First-principles data

## amorphous Al2O3 with 7.2 OH per nm², C atom (bonded to 3 H and Si; one of 3 alike) of intact adsorbed SiMe3(OH), coverage 0.90 per nm²
r2SCAN ΔSCF on r2SCAN+rVV10 geometries results
remark: its lab check passed, but had no case like this; one small patch, and a learned potential made the glass; the surface is metastable, as it has a lower form
core-level C 1s binding energy (from the vacuum level of the adsorbate-free surface, calibrated to one measured line): 290.11 eV

## gaseous 1-ethylcyclopentadiene (EtCpH), C atom (bonded to H and 2 C; C-C 1.35 to 1.46 Å; the lower in binding energy of 2 such), isolated molecule
RPBE ΔSCF on r2SCAN+rVV10 geometries results
core-level C 1s binding energy (from the vacuum level, calibrated to one measured line): 289.76 eV
core-level C 1s binding-energy shift (relative to C bonded to 4 H in gaseous CH4): -1.08 eV

## gaseous pentamethoxotantalum (Ta(OMe)5), C atom (bonded to 3 H and O; one of 5 alike), isolated molecular species
HSE06 ΔSCF on r2SCAN+rVV10 geometries results
remark: its lab check passed, but lacked some of these elements
core-level C 1s binding energy (from the vacuum level, calibrated to one measured line): 291.86 eV
core-level C 1s binding-energy shift (relative to C bonded to 4 H in gaseous CH4): 1.02 eV

## clean (010)-oriented NiSi surface (Pnma convention, b shorter than a and c), C atom (bonded to H and 2 C; one of 2 alike) of intact adsorbed MgCp2, coverage 0.89 × 10¹⁴ cm⁻²
r2SCAN ΔSCF on r2SCAN+rVV10 geometries results
remark: its lab check passed, but had no case like this; the thin slab distorts; the surface is metastable, as it has a lower form; partly dissociated, with a bond stretched by over 18%; at best metastable, as a reacted form is lower
core-level C 1s binding energy (from the Fermi level, calibrated to one measured line): 284.40 eV

## InGaZnO$_{4}$ (amorphous, 6.9 surface OH per nm²), C atom (in C2H5; bonded to 3 H and C) of reacted AlEt3 (split into C4H10Al (on O) and C2H5 (on Ga)), coverage 0.86 × 10¹⁴ cm⁻²
PBEsol ΔSCF on r2SCAN+rVV10 geometries results
remark: its lab check passed, but had no case like this; one small patch, and a learned potential made the glass; the surface is metastable, as it has a lower form; other products may be lower
core-level C 1s binding energy (from the vacuum level of the adsorbate-free surface, calibrated to one measured line): 289.59 eV

## adsorbate-free Ir(111), C atom (bonded to 2 H and 2 C; one of 2 alike) of intact adsorbed (1,3-cyclohexadiene)(methylcyclopentadienyl)iridium, coverage 0.98 × 10¹⁴ cm⁻²
PBEsol ΔSCF on r2SCAN+rVV10 geometries results
remark: its lab check passed, but had no case like this; partly dissociated, with a bond stretched by over 18%; the hole is probably overscreened in this small cell; a charge-transfer final state, so the main line may lie higher
core-level C 1s binding energy (from the Fermi level, calibrated to one measured line): 285.44 eV

## NH$_{2}$- and NH-covered beta-phase Si$_{3}$N$_{4}$(0001) (6.0 and 6.0 per nm², respectively), C atom (in CH3O3S, which has no bond to the surface; bonded to 3 H and S) of reacted MeSO3H (split into CH3O3S (with no bond to the surface) and H (on N)), coverage 0.67 × 10¹⁴ cm⁻²
PBEsol ΔSCF on r2SCAN+rVV10 geometries results
remark: its lab check passed, but had no case like this; other products may be lower
core-level C 1s binding energy (from the vacuum level of the adsorbate-free surface, calibrated to one measured line): 289.54 eV

## Si(100)-(2×1), with one H on each dimer atom, C atom (in C6H15O3Si; bonded to 2 H, O and C; one of 3 alike) of the adsorbed product of the step Si-H* + Si(OEt)4 → Si-Si(OEt)3* + EtOH, coverage 0.85 per nm²
PBEsol ΔSCF on r2SCAN+rVV10 geometries results
remark: its lab check passed, but had no case like this; the product may have lower forms
core-level C 1s binding energy (from the vacuum level of the adsorbate-free surface, calibrated to one measured line): 291.00 eV

## bare, unpassivated (101) surface of the anatase polymorph of TiO$_{2}$, C atom (bonded to 3 H and O) of intact adsorbed MeOH, coverage 0.86 × 10¹⁴ cm⁻²
r2SCAN ΔSCF on r2SCAN+rVV10 geometries results
core-level C 1s binding energy (from the vacuum level of the adsorbate-free surface, calibrated to one measured line): 292.32 eV

## SiO$_{2}$ (amorphous, 4.1 surface OH per nm²), C atom (in a molecule with no bond to the surface; bonded to 2 H, C and Si) of intact adsorbed (3-aminopropyl)triethoxysilane, coverage 0.69 × 10¹⁴ cm⁻²
r2SCAN ΔSCF on r2SCAN+rVV10 geometries results
remark: its lab check passed, but had no case like this; one small patch, and a learned potential made the glass; the surface is metastable, as it has a lower form
core-level C 1s binding energy (from the vacuum level of the adsorbate-free surface, calibrated to one measured line): 290.06 eV

## bare monoclinic-phase HfO$_{2}$ ($\bar{1}$11) substrate, C atom (bonded to O and Mo; one of 5 alike) of intact adsorbed Mo(CO)6, coverage 0.76 × 10¹⁴ cm⁻²
HSE06 ΔSCF on r2SCAN+rVV10 geometries results
remark: its lab check passed, but had no case like this
core-level C 1s binding energy (from the vacuum level of the adsorbate-free surface, calibrated to one measured line): 292.38 eV

## gaseous trifluoroacetylacetone (enol) (Htfac), C atom (bonded to 3 F and C), isolated molecule
RPBE ΔSCF on r2SCAN+rVV10 geometries results
core-level C 1s binding energy (from the vacuum level, calibrated to one measured line): 297.83 eV
core-level C 1s binding-energy shift (relative to C bonded to 4 H in gaseous CH4): 6.99 eV

## Ru(0001), with a full layer of H in fcc hollows, C atom (in CHF; bonded to H and F, and to 2 Ru of the surface) of reacted CF (turned into CHF (with H from the slab, on Ru)), coverage 0.99 per nm²
PBEsol ΔSCF on r2SCAN+rVV10 geometries results
remark: its lab check passed, but had no case like this; other products may be lower
core-level C 1s binding energy (from the Fermi level, calibrated to one measured line): 284.93 eV

## clean C54 TiSi$_{2}$(001) surface, C atom (bonded to 3 C, and to Ti of the surface) of intact adsorbed Pt(MeCp)Me3, coverage 0.64 × 10¹⁴ cm⁻²
RPBE ΔSCF on r2SCAN+rVV10 geometries results
remark: its lab check passed, but had no case like this; the thin slab distorts; the surface is metastable, as it has a lower form; partly dissociated, with a bond stretched by over 18%; at best metastable, as a reacted form is lower
core-level C 1s binding energy (from the Fermi level, calibrated to one measured line): 284.30 eV

## adsorbate-free Rh(111), C atom (in CO; bonded to O, and to 3 Rh of the surface) of the adsorbed product of the step Ru(dmbd)(CO)3 → Ru(dmbd)(CO)2* + CO* (dmbd = 2,3-dimethylbutadiene), coverage 1.01 × 10¹⁴ cm⁻²
RPBE ΔSCF on r2SCAN+rVV10 geometries results
remark: its lab check passed, but had no case like this; the product may have lower forms
core-level C 1s binding energy (from the Fermi level, calibrated to one measured line): 285.22 eV

## clean NiAl(110) surface, C atom (bonded to 2 C and N) of intact adsorbed aniline, coverage 1.08 × 10¹⁴ cm⁻²
PBEsol ΔSCF on r2SCAN+rVV10 geometries results
remark: its lab check passed, but had no case like this
core-level C 1s binding energy (from the Fermi level, calibrated to one measured line): 285.87 eV